## CaPdGaGe2 (I4mm)
r²SCAN results
unscreened plasma energy of free electrons: 4.73 eV
least unscreened plasma energy over polarisations: 4.54 eV
lowest plasmon: 14.48 eV
plasmonic quality −ε1/ε2 at 633 nm: 1.1
sunlight absorbed by an opaque piece: 32 %
daylight through a 10 nm film: 40 %

## triclinic Sr<sub>13</sub>Ca<sub>2</sub> (P-1)
r²SCAN results
remark: metallic, and in good metals electrons carry most of the heat
bulk over shear modulus: 2.33
longitudinal sound speed: 2.80 km/s
transverse sound speed: 1.46 km/s
mean sound speed: 1.64 km/s
Debye temperature: 128 K
minimum lattice thermal conductivity: 0.22 W/(m K)

## Ac4IrBr5 (Immm)
r²SCAN+rVV10 results
states at the Fermi level: 0.39 per eV per atom

## monoclinic BaInCl<sub>3</sub> (P2<sub>1</sub>/m)
r²SCAN+rVV10 results
electron density of states mass: 3.0 m_e
effective density of conduction states at 300 K: 1.3e+20 per cm³
distance to the next conduction band: 0.29 eV
hole mass: 4.6 m_e
hole density of states mass: 4.9 m_e
effective density of valence states at 300 K: 2.7e+20 per cm³

## Ag2Mn(BO3)2 (R-3)
HSE results
calculated band gap: 2.70 eV

## tetragonal Ca<sub>2</sub>PdPt<sub>4</sub>Sn<sub>3</sub> (P-4m2)
r²SCAN results
reflectance (450 nm): 44 %
reflectance (550 nm): 54 %
reflectance (633 nm): 59 %
reflectance (650 nm): 60 %

## orthorhombic LaCo<sub>3</sub>B (Imma)
r²SCAN results
calculated band gap: 0.00 eV

## cubic TlAg<sub>3</sub>TiTe<sub>4</sub> (P-43m)
r²SCAN+rVV10 shifted to the HSE06 gap results
direct absorption at 589 nm: 0.00 per μm
efficiency of an ideal solar cell 0.5 μm thick by direct absorption: 15.3 %

## CuZnRhF6 (P42nm)
r²SCAN results
energy above hull: 97 meV/atom
cohesive energy: 3.70 eV/atom
density: 5.31 g/cm³

## hexagonal YRh<sub>3</sub>Ga<sub>2</sub> (P6/mmm)
r²SCAN results
mean Bader charge (Y): 1.83 e
mean Bader charge (Rh): -0.83 e
mean Bader charge (Ga): 0.32 e

## Ba2Mg9Al3 (C2/c)
r²SCAN results
energy of formation: -0.11 eV/atom

## trigonal ZnBeTe<sub>2</sub> (P3m1)
r²SCAN+rVV10 results
bulk modulus: 56 GPa